SevenNet-l3i5 (machine-learned potential) run on Nb3Co4Ge4 [Immm] finished: Voigt–Reuss–Hill shear modulus = 61.45 GPa, isotropic Young's modulus in the Voigt–Reuss–Hill (VRH) scheme = 166.9 GPa, polycrystalline Poisson's ratio ν (Hill average) = 0.358, polycrystalline longitudinal elastic wave velocity v_l = 5.675 km/s, isotropic aggregate V_S = 2.671 km/s, Debye temperature Θ_D from the average sound velocity = 370.4 K
SevenNet-l3i5 (machine-learned potential) run on LaGa2 [Fd-3m] finished: Voigt–Reuss–Hill shear modulus = 9.05 GPa, isotropic Young's modulus in the Voigt–Reuss–Hill (VRH) scheme = 25.79 GPa, C11 = 84.80 GPa, C12 = 43.43 GPa, C44 = 4.81 GPa, polycrystalline Poisson's ratio ν (Hill average) = 0.425
PET-OMat-S (machine-learned potential) run on Sn5Si4C3 [Pm] finished: Voigt–Reuss–Hill shear modulus = 39.56 GPa, isotropic Young's modulus in the Voigt–Reuss–Hill (VRH) scheme = 99.53 GPa, polycrystalline Poisson's ratio ν (Hill average) = 0.258, polycrystalline longitudinal elastic wave velocity v_l = 4.937 km/s, isotropic aggregate V_S = 2.820 km/s, Debye temperature Θ_D from the average sound velocity = 340.1 K
MACE-MPA-0 (machine-learned potential) run on Ca2BiTaO6 [C2/m] finished: Voigt–Reuss–Hill shear modulus = 51.62 GPa, isotropic Young's modulus in the Voigt–Reuss–Hill (VRH) scheme = 137.2 GPa, energy per atom referenced to the Amm2 structure = -68.10 meV atom⁻¹, polycrystalline Poisson's ratio ν (Hill average) = 0.329, polycrystalline longitudinal elastic wave velocity v_l = 5.560 km/s, isotropic aggregate V_S = 2.809 km/s
EAM (force field) run on CoAl4Cu3 [P3m1] (remark: doubtful: it relaxed to a cell whose proportions differ from the given one's by over 8%) finished: Voigt–Reuss–Hill shear modulus = 26.84 GPa, isotropic Young's modulus in the Voigt–Reuss–Hill (VRH) scheme = 72.81 GPa, C11 = 129.4 GPa, C12 = 78.18 GPa, C13 = 56.19 GPa, C33 = 122.9 GPa
PET-OMat-S (machine-learned potential) run on ordered AgAlS0.5Te1.5 [Pc], P1 ordered phase, 42% dissimilar pairs finished: Voigt–Reuss–Hill shear modulus = 16.57 GPa, isotropic Young's modulus in the Voigt–Reuss–Hill (VRH) scheme = 44.09 GPa, largest normal-mode wavenumber at the simulation cell's Brillouin-zone center = 387.7 1/cm, energy relative to the C2 ordering = 7.305 meV atom⁻¹, polycrystalline Poisson's ratio ν (Hill average) = 0.331, polycrystalline longitudinal elastic wave velocity v_l = 3.643 km/s
PET-OMat-S (machine-learned potential) run on Co5Pt4 [I4/mmm] finished: Voigt–Reuss–Hill shear modulus = 93.22 GPa, isotropic Young's modulus in the Voigt–Reuss–Hill (VRH) scheme = 231.8 GPa, C11 = 293.2 GPa, C12 = 58.19 GPa, C13 = 106.8 GPa, C33 = 225.0 GPa
MACE-MPA-0 (machine-learned potential) run on TaRh3Co3Al [Amm2] finished: Voigt–Reuss–Hill shear modulus = 66.89 GPa, isotropic Young's modulus in the Voigt–Reuss–Hill (VRH) scheme = 181.7 GPa, polycrystalline Poisson's ratio ν (Hill average) = 0.358, polycrystalline longitudinal elastic wave velocity v_l = 5.299 km/s, isotropic aggregate V_S = 2.493 km/s, Debye temperature Θ_D from the average sound velocity = 352.0 K
PET-MAD-S 1.6 (machine-learned potential) run on Ca2LuAgTe4 [P2/m] finished: Voigt–Reuss–Hill shear modulus = 21.68 GPa, isotropic Young's modulus in the Voigt–Reuss–Hill (VRH) scheme = 56.39 GPa, polycrystalline Poisson's ratio ν (Hill average) = 0.301, polycrystalline longitudinal elastic wave velocity v_l = 3.552 km/s, isotropic aggregate V_S = 1.897 km/s, Debye temperature Θ_D from the average sound velocity = 202.8 K
SG4 run on CuHgAlSe3 [Cm] finished: Voigt–Reuss–Hill shear modulus = 21.24 GPa, isotropic Young's modulus in the Voigt–Reuss–Hill (VRH) scheme = 57.36 GPa, polycrystalline Poisson's ratio ν (Hill average) = 0.350, polycrystalline longitudinal elastic wave velocity v_l = 3.853 km/s, isotropic aggregate V_S = 1.850 km/s, Debye temperature Θ_D from the average sound velocity = 216.1 K
MACE-MPA-0 (machine-learned potential) run on LiInGe [F-43m], at the lattice parameters of LiInSn finished: Voigt–Reuss–Hill shear modulus = 11.80 GPa, isotropic Young's modulus in the Voigt–Reuss–Hill (VRH) scheme = 28.19 GPa, C11 = 30.90 GPa, C12 = 7.61 GPa, C44 = 11.90 GPa, polycrystalline Poisson's ratio ν (Hill average) = 0.195
SevenNet-0 (machine-learned potential) run on LaNi12B6 [R-3m] finished: Voigt–Reuss–Hill shear modulus = 72.62 GPa, isotropic Young's modulus in the Voigt–Reuss–Hill (VRH) scheme = 191.7 GPa, C11 = 274.2 GPa, C12 = 135.3 GPa, C13 = 126.2 GPa, C33 = 271.9 GPa
r2SCAN run on HfTiN [P4/nmm], on the lattice of HfCrN (remark: doubtful) finished: Voigt–Reuss–Hill shear modulus = 128.8 GPa, isotropic Young's modulus in the Voigt–Reuss–Hill (VRH) scheme = 333.7 GPa, C33 = 264.6 GPa, polycrystalline Poisson's ratio ν (Hill average) = 0.295, polycrystalline longitudinal elastic wave velocity v_l = 6.275 km/s, isotropic aggregate V_S = 3.383 km/s
MACE-MPA-0 (machine-learned potential) run on CaCoGa6 [P4/mmm] finished: Voigt–Reuss–Hill shear modulus = 31.52 GPa, isotropic Young's modulus in the Voigt–Reuss–Hill (VRH) scheme = 80.95 GPa, C11 = 105.9 GPa, C12 = 31.46 GPa, C13 = 45.81 GPa, C33 = 105.6 GPa
r2SCAN run on Gd3Ga5O12 [Ia-3d] finished: Voigt–Reuss–Hill shear modulus = 86.61 GPa, isotropic Young's modulus in the Voigt–Reuss–Hill (VRH) scheme = 222.8 GPa, C11 = 284.4 GPa, C12 = 118.2 GPa, C44 = 89.02 GPa, maximum atom-resolved spin moment = 6.937 Bohr magnetons; vs measured: shear modulus = 88.3 GPa (garnet, 298 K, Hill average of single-crystal stiffnesses), Young's modulus = 226.2 GPa (garnet, 298 K, Hill average of single-crystal stiffnesses), C11 = 285.7 GPa (garnet, single crystal, 293 K), C12 = 116.01 GPa (garnet, single crystal, 293 K), C44 = 90.4 GPa (garnet)
PET-OMAD-S (machine-learned potential) run on Hf4B3C [Pm-3m] finished: Voigt–Reuss–Hill shear modulus = 113.0 GPa, isotropic Young's modulus in the Voigt–Reuss–Hill (VRH) scheme = 282.5 GPa, C11 = 421.7 GPa, C12 = 71.92 GPa, C44 = 83.70 GPa, polycrystalline Poisson's ratio ν (Hill average) = 0.250